First-principles data

ordered Sc₀.₅In₀.₅N (Pmmn, No. 59); PET-OMat-S (machine-learned potential); bulk modulus 177 GPa
ordered AlP₀.₈As₀.₂ (I-4m2, No. 119); PET-OMAD-S (machine-learned potential); bulk modulus 80 GPa
ScAlN2 (R-3m); LDA; bulk modulus 243 GPa
intermetallic PdNiIn₂ (P2₁/m, No. 11); SevenNet-l3i5 (machine-learned potential); bulk modulus 103 GPa
cubic diamond (C); r²SCAN; bulk modulus 456 GPa [lab value: bulk modulus = 433 GPa (diamond)]
intermetallic CuCoAl (Pmmm, No. 47), fixed CuRhAl cell; PET-OMat-S (machine-learned potential); bulk modulus 59 GPa
intermetallic In₂AgSn (P4/mmm, No. 123); PET-OMat-S (machine-learned potential); bulk modulus 46 GPa
scandium indium aluminum oxide (ScIn₂AlO₆) (R3, No. 146); MACE-MPA-0 (machine-learned potential); bulk modulus 170 GPa